formula  space group  case  theory  remark  result
WSeTe  P-3m1  free-standing 2D crystal, 3-layer slab  r²SCAN+rVV10  doubtful  electron affinity 3.48 eV
GeSiC2  P-6m2  neutral Ge vacancy, 36-atom cell, from the pure elements  MACE-MPA-0 (machine-learned potential)  doubtful: it includes the strain energy of another functional's geometry  formation energy 5.35 eV
Zr<sub>2</sub>CN  R-3m  Mo<sub>Zr</sub>, substitution level 1/14  PBEsol  -  lattice constant a 3.247 Å; lattice constant c 15.94 Å; mean distance from the doped site to its 6 nearest neighbours 2.279 Å; change in volume per atom -1.370 %
Zn<sub>2</sub>SeTe  P3m1  (11-20) slab, 6.3 Å thick layer  HSE06@PBE  -  ionization energy 6.19 eV
GeTiO<sub>4</sub>  Cmmm  (100) slab, 9.6 Å thick layer  SevenNet-0 (machine-learned potential)  -  surface energy 0.60 J/m²
Fe<sub>2</sub>Co  Fmmm  (010) slab, 6.0 Å thick layer  PET-OMat-S (machine-learned potential)  -  surface energy 2.40 J/m²
La<sub>2</sub>Pd<sub>5</sub>Au<sub>5</sub>  P-3m1  Zr<sub>La</sub>, substitution level 1/6  PET-OMat-S (machine-learned potential)  -  substitution energy 1.82 eV
MnN<sub>2</sub>O<sub>6</sub>  Pa-3  Fe<sub>Mn</sub>, substitution level 1/4  PBEsol  doubtful  substitution energy 1.16 eV